MnPt5 [Cmmm], +2% biaxial strain in the (010) plane, other dimensions held by r2SCAN+rVV10 => magnetic moment per atom 0.88 μB/atom
Cd3Sc3As3SeS2 [Cm] by GGA-PBEsol (remark: doubtful: it relaxed to a cell whose proportions differ from the given one's by over 8%) => direction-averaged hole mass mh (harmonic mean) 1.580 m_0, modulus of rigidity (Hill average) 10.48 GPa, aggregate Young's modulus Y (VRH) 29.62 GPa, Γ-point frequency of the computational cell's topmost phonon branch 330.9 1/cm, CdScAsS–CdScAsSe mixing energy (R3m endmembers as reference) -0.090 meV atom⁻¹, νH 0.412